CCSD(T)//ωB97X-D3(BJ) run on gas-phase ion-pair formation e⁻ + LiMe → Li⁺ + CH3⁻ + e⁻ (remark: not checked against measurements) finished: thermodynamic threshold energy at 0 K = 7.35 eV
CCSD(T)//ωB97X-D3(BJ) run on dissociative (e,2e) reaction of gas-phase ClNO leading to neutral NCl and the O⁺ ion (remark: not checked against measurements) finished: thermodynamic threshold energy at 0 K = 18.77 eV
ωB97M-V//ωB97X-D3(BJ) run on gas-phase ion-pair formation e⁻ + ZrCl3(NEtMe) → ZrCl2(NEtMe)⁺ (rearranged) + Cl⁻ + e⁻ (remark: not checked against measurements) finished: thermodynamic threshold energy at 0 K = 8.03 eV
PBE0-D3(BJ)//ωB97X-D3(BJ) run on dissociative electron attachment to gas-phase WClBr3 yielding Cl⁻ and WBr3 (remark: not checked against measurements) finished: thermodynamic threshold energy at 0 K = 0.38 eV
CCSD(T)//ωB97X-D3(BJ) run on the gas-phase dissociative electron attachment e⁻ + AlMe2(NEtMe) → AlMe(NEtMe)⁻ + CH3 (remark: not checked against measurements) finished: thermodynamic threshold energy at 0 K = 2.49 eV
B2GP-PLYP-D3(BJ)//ωB97X-D3(BJ) run on the gas-phase dissociative ionization e⁻ + MoO2Cl → MoO2⁺ + Cl + 2 e⁻ (remark: not checked against measurements; spin-contaminated) finished: thermodynamic threshold energy at 0 K = 13.23 eV
PBE0-D3(BJ)//ωB97X-D3(BJ) run on gas-phase dissociative electron attachment e⁻ + ZnEt(NMe2) → ZnEt + NMe2⁻ (remark: not checked against measurements) finished: thermodynamic threshold energy at 0 K = 2.34 eV
PBE0-D3(BJ)//ωB97X-D3(BJ) run on gas-phase electron-impact dissociative ionization e + GeF(OH) → GeF⁺ + OH + 2e (remark: not checked against measurements) finished: thermodynamic threshold energy at 0 K = 12.06 eV
r2SCAN-D4//ωB97X-D3(BJ) run on dissociative (e,2e) reaction of gas-phase C2F5COF leading to neutral CF3CF2CO and the F⁺ ion, parent molecule: pentafluoropropionyl fluoride finished: thermodynamic threshold energy at 0 K = 22.54 eV
PBE0-D3(BJ)//ωB97X-D3(BJ) run on the gas-phase dissociative electron attachment e⁻ + RuCp(allyl) → RuCp + allyl⁻ (remark: not checked against measurements) finished: thermodynamic threshold energy at 0 K = 3.40 eV
B2GP-PLYP-D3(BJ)//ωB97X-D3(BJ) run on dissociative electron attachment to gas-phase BrF4 yielding F⁻ and BrF3 (remark: not checked against measurements) finished: thermodynamic threshold energy at 0 K = -2.32 eV
B2GP-PLYP-D3(BJ)//ωB97X-D3(BJ) run on dissociative attachment process e + SnCl3(NC4H8) → Cl + SnCl2(NC4H8)⁻ in the gas phase, ligand: pyrrolidino (remark: not checked against measurements) finished: thermodynamic threshold energy at 0 K = 0.10 eV
CCSD(T)//ωB97X-D3(BJ) run on gas-phase DI channel e⁻ + YOCl → 2e⁻ + YO⁺ + Cl (remark: not checked against measurements) finished: thermodynamic threshold energy at 0 K = 10.74 eV
r2SCAN-D4//ωB97X-D3(BJ) run on ionizing electron–As(SiH3) collision yielding SiH3⁺ + As + 2e in the gas phase (remark: not checked against measurements) finished: thermodynamic threshold energy at 0 K = 10.78 eV
B2GP-PLYP-D3(BJ)//ωB97X-D3(BJ) run on the gas-phase dissociative ionization e⁻ + Mo(C2H4)(CO)2 → Mo(C2H4)(CO)⁺ + CO + 2 e⁻ (remark: not checked against measurements; a ground state's spin is unsure) finished: thermodynamic threshold energy at 0 K = 8.98 eV
PBE0-D3(BJ)//ωB97X-D3(BJ) run on the gas-phase dissociative ionization e⁻ + SiBr(OMe)2 → Si(OMe)2 + Br⁺ + 2 e⁻ (remark: not checked against measurements) finished: thermodynamic threshold energy at 0 K = 13.99 eV
ωB97M-V//ωB97X-D3(BJ) run on gas-phase ion-pair formation e⁻ + HiPr-amd → (CH3)2CHNC(CH3)NH⁻ + iPr⁺ + e⁻, parent molecule: N,N'-diisopropylacetamidine (remark: not checked against measurements) finished: thermodynamic threshold energy at 0 K = 8.67 eV
ωB97M-V//ωB97X-D3(BJ) run on the gas-phase dissociative electron attachment e⁻ + ZrClBr → ZrCl + Br⁻ (remark: not checked against measurements; a ground state's spin is unsure) finished: thermodynamic threshold energy at 0 K = 1.39 eV
r2SCAN-D4//ωB97X-D3(BJ) run on gas-phase dissociative electron attachment e⁻ + ZrH(NHMe)3 → Zr(NHMe)3⁻ + H (remark: not checked against measurements) finished: thermodynamic threshold energy at 0 K = 3.02 eV
B2GP-PLYP-D3(BJ)//ωB97X-D3(BJ) run on dissociative electron attachment to gas-phase AlH2(SiH3) forming SiH3⁻ and AlH2 (remark: not checked against measurements) finished: thermodynamic threshold energy at 0 K = 1.68 eV
r2SCAN-D4//ωB97X-D3(BJ) run on gas-phase dissociative ionization e⁻ + AuMe(NH3) → Au(NH3)⁺ + CH3 + 2 e⁻ (remark: not checked against measurements) finished: thermodynamic threshold energy at 0 K = 10.24 eV
ωB97M-V//ωB97X-D3(BJ) run on gas-phase dissociative electron attachment e⁻ + GeH2(SMe2) → GeH(SMe2)⁻ (as loosely held pieces) + H (remark: not checked against measurements) finished: thermodynamic threshold energy at 0 K = 2.50 eV
B2GP-PLYP-D3(BJ)//ωB97X-D3(BJ) run on the gas-phase dissociative ionization e⁻ + Ru(C6H6)(cod) → Ru(C6H6)⁺ + cod + 2 e⁻, cod: 1,5-cyclooctadiene (remark: not checked against measurements) finished: thermodynamic threshold energy at 0 K = 10.54 eV
ωB97M-V//ωB97X-D3(BJ) run on gas-phase dissociative electron attachment e⁻ + Nb(NMe2)3 → Nb(NMe2)2 + NMe2⁻ (remark: not checked against measurements) finished: thermodynamic threshold energy at 0 K = 2.91 eV
B2GP-PLYP-D3(BJ)//ωB97X-D3(BJ) run on dissociative (e,2e) reaction of gas-phase ZrOCl2 leading to neutral ZrCl2 and the O⁺ ion (remark: not checked against measurements) finished: thermodynamic threshold energy at 0 K = 21.34 eV
PBE0-D3(BJ)//ωB97X-D3(BJ) run on gas-phase dissociative electron attachment e⁻ + 1-C6H12 → CH2CHCH2CH2CH2⁻ + CH3, parent molecule: 1-hexene (remark: not checked against measurements) finished: thermodynamic threshold energy at 0 K = 3.70 eV
ωB97M-V//ωB97X-D3(BJ) run on the gas-phase dissociative ionization e⁻ + TaMeCl4 → TaMeCl3 + Cl⁺ + 2 e⁻ (remark: not checked against measurements) finished: thermodynamic threshold energy at 0 K = 16.75 eV
CCSD(T)//ωB97X-D3(BJ) run on the gas-phase dissociative electron attachment e⁻ + ZrOI2 → ZrI2⁻ + O (remark: not checked against measurements; a ground state's spin is unsure) finished: thermodynamic threshold energy at 0 K = 6.03 eV
ωB97M-V//ωB97X-D3(BJ) run on gas-phase dissociative ionization e⁻ + Zn(OSiMe3) → Zn + OSiMe3⁺ (rearranged) + 2 e⁻ (remark: not checked against measurements) finished: thermodynamic threshold energy at 0 K = 7.89 eV
CCSD(T)//ωB97X-D3(BJ) run on the gas-phase dissociative ionization e⁻ + BH(CO) → BH + CO⁺ + 2 e⁻ (remark: not checked against measurements) finished: thermodynamic threshold energy at 0 K = 15.59 eV
CCSD(T)//ωB97X-D3(BJ) run on gas-phase dissociative ionization e⁻ + B(SMe)3 → B(SMe)2⁺ + SMe + 2 e⁻ (remark: not checked against measurements) finished: thermodynamic threshold energy at 0 K = 10.63 eV
B2GP-PLYP-D3(BJ)//ωB97X-D3(BJ) run on dissociative (e,2e) reaction of gas-phase AlClI leading to neutral AlI and the Cl⁺ ion (remark: not checked against measurements) finished: thermodynamic threshold energy at 0 K = 15.95 eV